Simulation summary

| crystal | space group | system | functional | remark | relative energy vs. the run started from ferromagnetic order [meV per Fe atom] |
|---|---|---|---|---|---|
| ordered Ta$_{0.5}$Nb$_{0.5}$Fe$_2$Pt | P4/mmm | no spin | SCAN+rVV10 | doubtful: it includes the strain energy of another functional's geometry | 313.7 |
| clinopyroxene CaFeSi$_2$O$_6$ | - | spins alternating (001) planes | PBEsol+U | doubtful: it includes the strain energy of another functional's geometry | -427.0 |
| Fe$_2$Sn | P-3m1 | spins alternating (11-20) planes | r2SCAN | doubtful: it includes the strain energy of another functional's geometry | 140.6 |
| BaLaFe$_2$O$_5$ | P4/mmm | spins alternating (001) planes | MS-B86bl | doubtful: it includes the strain energy of another functional's geometry | 1.36 |
| Zr$_5$PtFe$_4$ | P4/mmm | no spin | r2SCAN | doubtful: it includes the strain energy of another functional's geometry | 126.2 |
| Y$_3$Fe$_2$B$_2$N$_3$ | I4/mmm | spins alternating (101) planes | MS1 | doubtful: it includes the strain energy of another functional's geometry | 278.2 |
| Fe$_3$Pd$_5$ | Cmmm | no spin | vdW-DF-cx | doubtful: it includes the strain energy of another functional's geometry | 909.1 |
| Fe$_5$Pb | P4/mmm | no spin | HSE06 | doubtful: it includes the strain energy of another functional's geometry | 2259 |